Calculated properties

At the DFT-PBEsol level, ordered W0.5Mo0.5O3 (space group P21, No. 4) shows a volume of 13.9 Å³ per atom. At the DFT-PBEsol level, Zr3GeSi2N8 (space group Pm) shows a volume of 13.4 Å³ per atom. At the DFT-PBE level, Pb4Te3Se (space group Pm-3m) (+2% uniaxial strain along [110]) shows a volume of 34.4 Å³ per atom. According to DFT-PBE, ordered Hf0.5Zr0.5O2 (space group P-4m2, No. 115) (-2% uniaxial deformation along [100]) has a volume of 11.3 Å³ per atom.